Computed values

With r2SCAN+SOC, we obtain for Ti₄VIr₃ (100) (space group I4/mmm, #139) (4.3 Å slab) (remark: doubtful) a magnetic moment of 0.5 Bohr magnetons per atom.
Calculations on ZrMnGe (010) (space group Pnma, #62) (3.7 Å slab) with PBEsol+SOC yield a magnetic moment of 0.9 Bohr magnetons per atom.